DFT results

1. NaVF3 [Imma]: LDA net magnetic moment 0.6 μB/atom
2. FePt2Pd6 [C2/m], +3% shear strain between [001] and [010]: HSE06 net magnetic moment 0.7 μB/atom
3. Fe3Ir2Pt4Ni3 [P2/m]: r2SCAN net magnetic moment 1.3 μB/atom
4. GdAg2In [Fm-3m]: mBEEF net magnetic moment 1.8 μB/atom